Calculated properties

DFT (r2SCAN) run on amorphous InZnO_x (In/Zn = 2/1), O atom (bonded to 3 In; 3.30 Å from the defect) at interstitial H (charge +1; as a hydroxyl; nearest metals In at 2.6 Å, In at 2.6 Å, In at 2.9 Å, In at 3.4 Å and In at 3.5 Å) (remark: not checked against measurements; a learned potential made the glass; without the cell's charged background, about 0.2 eV higher per unit of positive charge; with the core hole its sign may differ) finished: initial-state O 1s binding-energy shift (relative to its element's mean in the defect-free film) = -0.21 eV, initial-state O 1s binding-energy shift (relative to the same atom without the defect) = 0.03 eV
HISS run on silicon (Si), (Cuᵢ–Zn_{Si}) defect complex, total spin moment of 1 μB in the 0 charge state and 0 μB in the -1 charge state (remark: from an extrapolated curve; such barriers missed their lab check, and real ones can be far lower) finished: classical capture barrier from the configuration-coordinate curves (hole capture at charge -1) = 0.40 eV
DD-PBE0 on HSE06 geometries run on 4H-silicon carbide, (Ti_{Si}–Si_{C}) defect complex, 4H polytype, charge -1, spin 1/2, on the quasi-cubic site of C and the quasi-cubic site of Si, about Cs symmetry, nucleus: Si with 3 Si at 2.17 Å and 1 Ti at 2.35 Å, part of the defect, 2.35 Å from the atom with the most spin (remark: the isotropic part lacks core polarization) finished: isotropic ²⁹Si hyperfine coupling a = 24.1 MHz, axial ²⁹Si hyperfine coupling b (A∥ = a + 2b) = 0.38 MHz
PBEsol on HSE06 geometries run on germanium (Ge), Tiᵢ defect, at the measured lattice, charge +2, spin 1, about C3v symmetry, nucleus: Ge with 4 Ge at 2.44 to 2.52 Å and 1 Ti at 2.92 Å, 2.92 Å from the atom with the most spin, mean of 3 alike (remark: the isotropic part lacks core polarization) finished: isotropic ⁷³Ge hyperfine coupling a = -0.67 MHz, axial ⁷³Ge hyperfine coupling b (A∥ = a + 2b) = -2.04 MHz
r2SCAN+rVV10 run on AlN(101̄0) with all Al on-top sites singly occupied by NH₂ and all N on-top sites by H, band of the wag of NH2 bonded to Al (mixed with the rock of NH2 bonded to Al; the higher in wavenumber of 2 such; one mode per cell) at the reacting site before the step N-H* + N-Hf(NH2)3* → (N)2Hf(NH2)2* + NH3 (earlier: HfCl4 binds at N-H and loses Cl as HCl, then NH3 replaces the grafted group's Cl with NH2, releasing HCl (three times)), simulation cell of 0.9 nm² (remark: not checked against measurements) finished: infrared intensity (per cell, field normal to the surface) = 2.6 km/mol
r2SCAN+rVV10//rev-vdW-DF2 run on reaction NH₃* + F* -> NH₂* + HF* on silicon-terminated ZrSi₂(021) (axis order c < a < b) (remark: the same calculation in rev-vdW-DF2 missed its lab check) finished: activation barrier from the separately adsorbed reactants = 1.04 eV
r2SCAN ΔSCF on r2SCAN+rVV10 geometries run on fluorinated (001) surface of monoclinic HfO₂ with a bridging F coverage of 7.6 nm⁻², surface Hf atom (bonded to 4 O and 2 F, and to F of the adsorbate; 1.1 Å below the adsorbate-free surface's top heavy atom) beside intact adsorbed CHF3, θ = 0.95 nm⁻² (remark: its lab check passed, but had no case like this; one of several forms of this termination; the surface is metastable, as it has a lower form; its calibration, in a metal, may not carry over; less sure for a transition metal in a compound) finished: core-level Hf 4f7/2 binding energy (from the vacuum level of the adsorbate-free surface, calibrated to one measured line) = 22.79 eV
hybrid DFT (HSE06) run on β-silicon nitride, (P_{Si}–Hf_{Si}) defect complex, charge 0, spin 1/2, about C1 symmetry, nucleus: P with 4 N at 1.57 to 1.67 Å, part of the defect, 3.07 Å from the atom with the most spin (remark: this charge is never the stable one; the isotropic part lacks core polarization) finished: isotropic ³¹P hyperfine coupling a = 280 MHz, axial ³¹P hyperfine coupling b (A∥ = a + 2b) = 11.8 MHz
DFT (r2SCAN) run on O-vacancy defect close to the Al₂O₃ (amorphous)/ZnO(112̄0) heterointerface, a-Al₂O₃ side, 1.3 Å from interface 2, local coordination 2 Al + 1 Zn (remark: one site in one model; one charge is only metastable; a lower structure may be missing; the same calculation in HSE06 missed its lab check) finished: transition level above valence band of ZnO (+2/0) = 2.58 eV
harmonic transition-state theory on r2SCAN+rVV10//rev-vdW-DF2 run on Ru(PF₃)₂* ⟶ Ru(PF₃)* + PF₃* on Ru/Si-terminated RuSi(110) with the CsCl structure and an Si areal density of 14.4 per nm², A = 0.97 nm² (remark: the same calculation in rev-vdW-DF2 missed its lab check on clean surfaces' barriers; an adsorbed state may be short-lived; the barrier may be too high, as the path starts above the reactants' lowest state; the surface itself rearranges) finished: log10 of the backward rate constant in s⁻¹ (300 °C, per site at unit coverages) = 2.2
r2SCAN-D4//ωB97X-D3(BJ) run on the reactant complex of the gas-phase ligand exchange TiH(N(CH3)2)2Cl + SiH4 → TiH2(N(CH3)2)2 + SiH3Cl, singlet (remark: not checked against measurements) finished: enthalpy at 298 K relative to the separated reactants = -4.6 kJ/mol
rev-vdW-DF2 run on bare wurtzite ZnO(10-10), ordered monolayer of the phosphonic acid C12H11O3P (R-PO(OH)2 → RPO3H* + H*, R = biphenyl-4-yl, H* on a surface anion), 2.39 molecules per nm², 2 per cell (remark: this kind of calculation missed its lab check; such changes were mostly too negative; protons moved, so the layer isn't quite the equation's product) finished: change in work function on coating (the step in the vacuum level, with no band bending) = -0.10 eV